When the (110) facet of K2LiInAs2 in Cmce (9.9 Å thick film) is calculated with HSEsol, the calculated bandgap is 1.30 eV.
When CsRbHOCl in Cm is calculated with HSE06 hybrid DFT, the calculated bandgap is 4.68 eV.
We ran r2SCAN meta-GGA on the (11-20) facet of CsLiTiF6 in P312 (5.3 Å thick film) and found that its calculated bandgap is 5.43 eV.
We ran r2SCAN+SOC on the (110) facet of V2NbTa2C5 in I4/mmm (8.7 Å thick film) and found that its calculated bandgap is 0.00 eV.
When the (100) facet of Li2ZnSiS4 in I-4 (8.3 Å thick film) is calculated with HSE06 hybrid DFT, the calculated bandgap is 4.08 eV. In experiments on bulk Li2ZnSiS4 (orthorhombic), the band gap is 3.9 eV.
We ran HISS on Ag4Sn in I4/m and found that its calculated bandgap is 0.00 eV.
When a two-dimensional crystal of Sb6S2Se2Te5 in C2/m (2-layer) is calculated with HISS, the calculated bandgap is 0.98 eV.
We ran r2SCAN meta-GGA on the (100) surface of Ba2Cu3Se2O2 in I4/mmm (4.0 Å film) and found that its calculated bandgap is 0.00 eV.